First-principles data

Within DFT (r2SCAN), ordered CuTe<sub>0.5</sub>Se<sub>0.25</sub>S<sub>0.25</sub> in I-42m, #121 is found to have a reflectance dip wavelength of 480 nm and a minimum reflectance of the dip of 10 %. Ni<sub>6</sub>MgSi<sub>6</sub> in P6/mmm, #191 was studied in DFT (r2SCAN), where its reflectance dip wavelength equals 410 nm and its minimum reflectance of the dip equals 41 %. Within DFT (r2SCAN), Al<sub>2</sub>Os<sub>2</sub>LaB in P4/mmm, #123 is found to have a reflectance dip wavelength of 410 nm and a minimum reflectance of the dip of 33 %. GaSmSb<sub>2</sub> in C222<sub>1</sub>, #20 was studied in r²SCAN+rVV10, where its reflectance dip wavelength equals 600 nm and its minimum reflectance of the dip equals 49 %. Within DFT (r2SCAN), Al<sub>5</sub>Pd<sub>3</sub>Y<sub>2</sub> in Ibam, #72 is found to have a reflectance dip wavelength of 460 nm and a minimum reflectance of the dip of 42 %. Within DFT (r2SCAN), ScGeTe in P4/nmm, #129 is found to have a reflectance dip wavelength of 610 nm and a minimum reflectance of the dip of 40 %. Within DFT (r2SCAN), Cu<sub>3</sub>Ta<sub>4</sub> in P6/mmm, #191 is found to have a reflectance dip wavelength of 560 nm and a minimum reflectance of the dip of 53 %. Al<sub>4</sub>Ir<sub>2</sub>NiCa in R-3m, #166 was studied in DFT (r2SCAN), where its reflectance dip wavelength equals 400 nm and its minimum reflectance of the dip equals 35 %. Within DFT (r2SCAN), Ru<sub>2</sub>NbLa in P4/mmm, #123 is found to have a reflectance dip wavelength of 440 nm and a minimum reflectance of the dip of 52 %. Sc<sub>4</sub>AsS<sub>3</sub> in Cmmm, #65 was studied in DFT (r2SCAN), where its reflectance dip wavelength equals 540 nm and its minimum reflectance of the dip equals 15 %. Zn<sub>3</sub>Ba<sub>2</sub>Ge in Fmmm, #69 was studied in DFT (r2SCAN), where its reflectance dip wavelength equals 480 nm and its minimum reflectance of the dip equals 36 %. Cu<sub>6</sub>ScY<sub>2</sub> in P6/mmm, #191 was studied in DFT (r2SCAN), where its reflectance dip wavelength equals 480 nm and its minimum reflectance of the dip equals 40 %. Within DFT (r2SCAN), Zn<sub>2</sub>Co<sub>4</sub>Fe in Cmmm, #65 is found to have a reflectance dip wavelength of 410 nm and a minimum reflectance of the dip of 50 %. InAg<sub>2</sub>Sr in P6<sub>3</sub>/mmc, #194 was studied in DFT (r2SCAN), where its reflectance dip wavelength equals 570 nm and its minimum reflectance of the dip equals 48 %. Within DFT (r2SCAN), Hf4ZrN6 in Cmcm is found to have a reflectance dip wavelength of 560 nm and a minimum reflectance of the dip of 16 %. Within r²SCAN+rVV10, Nb<sub>2</sub>AgTe<sub>4</sub> in Pm, #6 is found to have a reflectance dip wavelength of 620 nm and a minimum reflectance of the dip of 34 %.